r2SCAN meta-GGA run on PdAg [P4/nmm] finished: G-modulus = 45 GPa, elastic modulus = 122 GPa
r2SCAN meta-GGA run on Ta [Im-3m], (110) surface finished: molecular H2O adsorption energy (DFT, r2SCAN) = -0.68 eV
r2SCAN meta-GGA run on YPtSb [F-43m] finished: bulk modulus B0 = 108 GPa
r2SCAN+rVV10, against HSE06's band edges run on cinnabar (mercury sulfide) [#154], P interstitial finished: depth of the donor charge transition level from the CBM = 1.20 eV, acceptor ionisation energy (EA − EV) = 1.14 eV, ionization energy of the deepest defect level, measured from the nearer band edge = 1.07 eV
HSE06 (on a learned potential's structures, which DFT didn't relax again where its forces were small, with any size correction from that potential's own relaxations, and in HSE06's lattice) run on orthorhombic calcium metagermanate perovskite (remark: here with no correction for the supercell's size) finished: copper interstitial migration energy along the most favorable pathway (HSE06) = 0.614 eV
HSE06 hybrid DFT run on As1 La3 N2 [#59] finished: theoretical energy band gap = 0.84 eV
r2SCAN meta-GGA run on Fe3 O8 Zr1 [#71] finished: ρ_calc = 5.01 g/cm³, energy above the convex hull of competing phases = 100 meV/atom, cohesive energy of the solid = 5.44 eV/atom
r2SCAN meta-GGA run on Co2 Pt3 [#139] finished: mean atomic volume = 13.8 Å^3/atom
r2SCAN meta-GGA run on Dy1 Na1 O2 [#15] finished: G-modulus = 66 GPa, elastic modulus = 163 GPa
r2SCAN meta-GGA run on LaPO [Cmcm] finished: theoretical energy band gap = 0.00 eV
r2SCANh run on Bi15GaO24 [P1] finished: theoretical E_gap with SO coupling = 3.19 eV, ρ_calc = 8.24 g/cm³, energy above the convex hull of competing phases = 32 meV/atom
r2SCAN meta-GGA run on Ba1 Mn3 O6 [#12], (010) surface plane finished: r2SCAN-calculated hydrogen adsorption energy ΔE_H = -1.485 eV
r2SCAN meta-GGA run on B4 Ca1 Fe4 [#86] finished: heat of formation = -0.26 eV/atom
r2SCAN+U+rVV10 run on MnNbOF5·4H2O [#4] finished: mean atomic volume = 9.9 Å^3/atom
HSE06+D3 run on Ge1 O22 Pb18 Ti1 [#79] finished: theoretical energy band gap = 2.54 eV
r2SCAN, against HSE06's band edges run on moissanite-6H (silicon carbide), B-on-C substitution finished: depth of the donor charge transition level from the CBM = 2.61 eV, dopant acceptor level above the VBM = 1.01 eV